Simulation summary

formula & method & formation energy from the elements [eV per atom] \\
\hline
orthorhombic LaTaO₄ & r²SCAN & -3.5 \\